amorphous SiO2 with 4.1 OH per nm², band of the Si-O stretch of OH bonded to Si (the lower in wavenumber of 2 such; 2 modes per cell) at the reacting site after the step O-H* + SiMe3(OMe) → O-SiMe2(OMe)* + CH4, 1.5 nm² cell / rev-vdW-DF2 (remark: one small patch, and a learned potential made the glass; the product may have lower forms) / mean length of the stretching bonds 1.634 Å